- WRu2Zn (P4/mmm), (110) face, 8.6 Å thin film: DFT-HSE06 work function 4.95 eV
- BaSnBi2, (001) film, about 9 Å thick (on the ordered crystal's own axes), with P for the outermost Bi: DFT-HSE06 (remark: doubtful: the cells may differ in a second way, such as a distortion that only some of them made, so their differences needn't come from the stated change) work function 3.72 eV
- PbO2, (010) film, about 15 Å thick, with S for the outermost O: HSE12+SOC (remark: doubtful: this k-mesh is coarse for a metal) work function 6.68 eV
- V2RhPd2 (I4/mmm), (001) face, 9.4 Å thin film: vdW-DF-cx work function 4.41 eV
- Sc3O (R-3c), (10-10) surface, 8.1 Å film: DFT-HSE06 work function 3.15 eV
- VCo3, (0001)-oriented film, around 14 angstroms thick, outermost cobalt swapped out for iron: DFT-PBEsol (remark: doubtful) work function 5.39 eV
- BaIr4In6, (001)-oriented film, thickness: approx. 10 Å, indexing: ordered cell, substitution: Mg for outermost In: mBEEF work function 3.29 eV
- TiNi5 (Cmmm), (010) face, 21.1 Å thin film: MS-PBEl work function 4.41 eV
- SrNi4Sn2 (I4/mcm), (101) face, 10.9 Å thin film: DFT-PBEsol work function 3.75 eV
- W2IrRh (P4/mmm), (110) face, 7.7 Å thin film: DFT-PBEsol work function 4.85 eV
- Ti2PdN (R-3m), (11-20) face, 8.8 Å thin film: DFT-PBEsol work function 3.53 eV
- NiCuTe (F-43m), (110) surface, 10.2 Å film: DFT-PBEsol work function 4.78 eV
- Sr2Pt2Al3 (C2/m), (100) face, 9.7 Å thin film: r2SCAN+SOC work function 3.01 eV
- Mo2CSi (P-6m2), (11-20) face, 4.4 Å thin film: MS-B86bl work function 4.02 eV
- AuAgCu2 (Pmmm), (110) face, 8.8 Å thin film: DFT-r2SCAN work function 4.83 eV
- Mn5Fe2Ni3 (P4/mmm), (101) surface, 11.2 Å film: DFT-PBEsol work function 4.05 eV